First-principles data

With ωB97M-V//r2SCAN+rVV10, we obtain for Si(nPr)(OMe)3 adsorbed on dried amorphous SiO2, with strained, exposed Si and 1.4 free OH per nm² (adsorbed as the whole molecule, 0.69 per square nanometre) (remark: the same calculation in r2SCAN+rVV10 missed its lab check; one small patch, and a learned potential made the glass; the surface is metastable, as it has a lower form) an adsorption energy (negative if bound) of -2.14 eV.

With HSE06 at r2SCAN's lattice, we obtain for a defect pair of Al on the Ga site and the O vacancy in IGZO (space group P2/m, monoclinic) (Ga and Zn ordered in rows, charge +2, C1 symmetry, local vibrational mode: the highest of 4, mainly a stretch of O-Al) (remark: its lab check passed, but had no case like this; the structure may be metastable in r2SCAN) a harmonic wavenumber of 801 cm-1.